Simulation summary

Formula	Case	Functional	Result
the first transition state in the aqueous cleavage of the Si-Ge bond of Si(GeH3)2(OH)-GeH3 (a cluster model of SiGe) by NH2O⁻	3 further explicit waters, etchant at 1 mol/L, associative path; at this point: Si-O forms and H transfer	B3LYP-D4/C-PCM	distance between the central Si and the leaving Ge 2.396 Å; imaginary-mode frequency νi (magnitude) 109 1/cm; Si···O distance for the bond being formed 2.405 Å; ∠(incoming group···central atom–leaving group) 82 deg
intermediate in the aqueous oxidation of the Si-Ge bond of Si(GeH3)2(OH)-GeH3 (a cluster model of SiGe) by H2O2 with NH3	3 further explicit waters, etchant at 1 mol/L, its parts already together, multistep oxidation; at this point: adduct	B3LYP-D4/C-PCM	distance between the central Si and the leaving Ge 2.427 Å
the first intermediate in the aqueous oxidation of the Si-Ge bond of Si(OH)3-Ge(GeH3)3 (a cluster model of SiGe) by peracetic acid	3 further explicit waters, etchant at 1 mol/L, multistep oxidation; at this point: adduct	B3LYP-D4/C-PCM	distance between the central Si and the leaving Ge 2.437 Å